Computed values

* CaSiF6 (R-3), +2% uniaxial strain along [0001], other dimensions held: r²SCAN (remark: doubtful: it relaxed to a cell whose proportions differ from the given one's by over 8%) calculated bandgap 8.7 eV
* Hf2Ti4AgSb (Pm): PET-OMat-S (machine-learned potential) volume 19 Å3/atom
* MnCo2Pt9 (P4/mmm): HSE06 total magnetic moment per atom 1.0 μB/atom
* C2N4O4S3 (C2/c): r²SCAN (remark: doubtful: it includes the strain energy of another functional's geometry) ΔEf 0.2 eV/atom
* HfTiCr4 (Pmma), -3% axial strain in the [100] direction: PBEsol volume 14 Å3/atom
* FePSe4 (C2/m): PBEsol+SOC total magnetic moment per atom 0.2 μB/atom
* Ti4Ru2CoCu (Amm2): PBEsol volume 14 Å3/atom
* AgF, sheet, -1% biaxial strain in its plane: r²SCAN mean distance to the closest neighbouring atom 2.365 angstrom, separation of the outermost nuclei along the surface normal 2.986 angstrom, min. Ag–1NN distance 2.365 angstrom, longest Ag–neighbour distance in the first coordination sphere 2.365 angstrom